First-principles data

Ti2RhSb3 (P-4m2) | r²SCAN | total magnetic moment per atom: 0.00 μ_B/atom
Ca3Sc4Al5 (P4/mmm) | r²SCAN | total magnetic moment per atom: 0.00 μ_B/atom
ThOSe (P4/nmm) | r2SCAN+rVV10 | total magnetic moment per atom: 0.00 μ_B/atom
CaPdSi (Pnma) | GGA-PBE | total magnetic moment per atom: 0.00 μ_B/atom
SrGaN (P4/nmm) | rev-vdW-DF2 | total magnetic moment per atom: 0.00 μ_B/atom
HfTcSb (Pnma) | r²SCAN | total magnetic moment per atom: 0.00 μ_B/atom
Ag3AuBr4 (P-42m) | vdW-DF-cx | total magnetic moment per atom: 0.00 μ_B/atom
Li5NiCuSi2 (P21/m) | r²SCAN | total magnetic moment per atom: 0.00 μ_B/atom
Ti2Mo (I4/mmm) | r²SCAN | total magnetic moment per atom: 0.29 μ_B/atom
BaCdSn (P-62m) | r²SCAN | total magnetic moment per atom: 0.00 μ_B/atom
Zn2I3Cl (P2221) | r2SCAN+rVV10 | total magnetic moment per atom: 0.00 μ_B/atom
ZrTi2S6 (C2/m) | r2SCAN+D4 | total magnetic moment per atom: 0.00 μ_B/atom
CoSi (P6/mmm) | r²SCAN | total magnetic moment per atom: 0.00 μ_B/atom
Ba3YSb2O9 (P-3m1) | r²SCAN | total magnetic moment per atom: 0.00 μ_B/atom
Lu2Ni3B6 (Cmmm) | r²SCAN (remark: the magnetic order is undecided) | total magnetic moment per atom: 0.04 μ_B/atom
K2MgMo2O8·2H2O (P-1) | r2SCAN+rVV10 | total magnetic moment per atom: 0.00 μ_B/atom